Computed values

## K2Se2O7 (C2/c), electrons
r²SCAN + SOC results
absolute Seebeck coefficient S(T = 900 K) at doping level N = 1e+18 cm⁻³: -602 μV/K
absolute Seebeck coefficient S(T = 900 K) at doping level N = 1e+19 cm⁻³: -405 μV/K
absolute Seebeck coefficient S(T = 900 K) at doping level N = 1e+20 cm⁻³: -214 μV/K
absolute Seebeck coefficient S(T = 900 K) at doping level N = 1e+21 cm⁻³: -59 μV/K